First-principles data

With BEEF-vdW, we obtain for Pt$_{3}$Si in Pnma (remark: doubtful: it includes the strain energy of another functional's geometry) a formation energy of -0.48 eV/atom. Experimentally, Pt3Si (phase not stated) has a formation enthalpy of -210.9 kJ/mol.

Calculations on BrClGe in Pmn2$_{1}$ with r²SCAN+rVV10 yield a lattice constant a of 3.915 Å, a lattice constant b of 6.946 Å and a lattice constant c of 6.413 Å.

Calculations on Y4Ag4SeS3Te4 in Cm with HSE06 (remark: doubtful: it includes the strain energy of another functional's geometry) yield an energy of mixing from YAgSeTe and YAgSTe in the R-3m structure of 3.531 meV/atom.

With r²SCAN, we obtain for the point defect Fe$_{\mathrm{Rh}}$ in IrRhY$_{2}$ in P4/mmm (site fraction 1/8) a lattice constant a of 4.881 Å, a lattice constant c of 3.365 Å, a mean distance from the doped site to its 8 nearest neighbours of 3.009 Å and a change in volume per atom of 0.532 %.

Calculations on the (110) surface of Pd2Au6Al in C2/m (11.6 Å film) with PBEsol yield a surface energy of 1.41 J/m2.

Calculations on the (001) surface of ZrCoGe in Pnma (10.7 Å film) with PBEsol+DMFT yield a largest lasting moment of a d shell in the paramagnet of 0.374 μB, a largest instantaneous moment of a d shell of 1.460 μB and a mass enhancement of the quasiparticles of 1.315.

With HSE12, we obtain for a (100)-oriented Hg$_{3}$Te$_{5}$Zn$_{2}$ surface in Imm2 (8.9 Å thick layer) a theoretical smallest direct gap of 1.926 eV.

With r²SCAN, we obtain for Sb substituting for Mg in Mg2Cd3STe4 in Cm (1 in 6) a net spin moment of the cell of 0.997 μB and a largest spin moment on one atom of 0.297 μB.

With PBEsol, we obtain for a (11$\bar{2}$0)-oriented Be$_{2}$MgP$_{2}$ surface in P$\bar{3}$m1 (10.9 Å thick layer) a surface energy of 1.00 J/m2.

Calculations on a (11$\bar{2}$0)-oriented Cd$_{4}$Se$_{3}$Te surface in R3m (10.9 Å thick layer) with PBEsol yield an ionization potential of 5.49 eV.

With PBEsol, we obtain for Mn3Pt12Ga in P4/mmm a bulk modulus of 250 GPa.

Calculations on FeAl$_{3}$ (iron trialuminide) in P4$_{2}$/mnm with r²SCAN yield an onset of strong absorption (10 per μm) of 1.060 eV, a reflectance at 589 nm of 47.62 %, a refractive index at 589 nm of 4.841, an extinction coefficient at 589 nm of 1.690, a refractive index at 193 nm of 1.075 and an extinction coefficient at 193 nm of 2.665.

Calculations on Ge substituting for Al in Zn7Al in Fm-3m (1 in 4) with PET-OMAD-S (machine-learned potential) yield a substitution energy of 0.33 eV.

With MACE-MPA-0 (machine-learned potential), we obtain for Cl$_{6}$InTiTl$_{2}$ in R$\bar{3}$ a formation energy of -1.34 eV/atom.

With r²SCAN, we obtain for a neutral Se vacancy (site 4 of 4) in Mg4CdZnSe6 in P2/m (24-atom cell) (remark: doubtful) a theoretical widest gap near the Fermi level of 0.483 eV.

With r²SCAN, we obtain for a (110)-oriented InPd$_{2}$Zr$_{3}$ surface in P4/mmm (8.9 Å thick layer) a density of states within about 0.2 eV of the Fermi level of 0.998 states/eV per atom.

Calculations on the point defect V$_{\mathrm{Ni}}$ (q = 0) (site 1 of 4) in CoNi$_{9}$Zr$_{2}$ in P4/mmm (relative to the pure elements, supercell of 48 atoms) with PET-OMat-S (machine-learned potential) yield a formation energy of 1.78 eV.

With SevenNet-0 (machine-learned potential), we obtain for the point defect V$_{\mathrm{Mo}}$ (q = 0) (next to 5 Se and 1 Te) in Mo$_{3}$Se$_{7}$TaTe in Cm (relative to the pure elements, supercell of 24 atoms) (remark: doubtful: it includes the strain energy of another functional's geometry) a formation energy of 3.32 eV.

With r²SCAN+SOC, we obtain for the (10-10) surface of Ba2Au6Ge3 in P-62m (6.8 Å film) a work function of 2.99 eV.

Calculations on Sb substituting for Bi (site 2 of 2) in SrPdBi2O6 in R3 (1 in 8) with DSH (remark: doubtful: the cells may differ in a second way, such as a distortion that only some of them made, so their differences needn't come from the stated change) yield a theoretical widest gap near the Fermi level of 2.343 eV and a theoretical gap between filled and empty levels of 2.343 eV.

Calculations on KLaHf2O6 in C2/m with MACE-MPA-0+D3(BJ) (machine-learned potential) yield a shear modulus (Hill average) of 35.03 GPa, a Young's modulus (Hill average) of 92.29 GPa, a Poisson's ratio (Hill average) of 0.317, a longitudinal speed of sound in a polycrystal of 4.842 km/s, a transverse speed of sound in a polycrystal of 2.505 km/s and an elastic Debye temperature of 314.2 K.

With LDA (VWN), we obtain for As substituting for Se in a sheet of Th2S2SeH2 (1 in 4) a net spin moment of the cell of 1 μB and a largest spin moment on one atom of 0.257 μB.

Calculations on Cu$_{2}$GaLa$_{2}$ in P4/mbm with r²SCAN+D4 yield a volume of 22.6 Å³/atom.

With r²SCAN, we obtain for CaCl$_{2}$I$_{2}$Rb$_{2}$ in I4/mmm an electron effective mass of 0.35 m_e.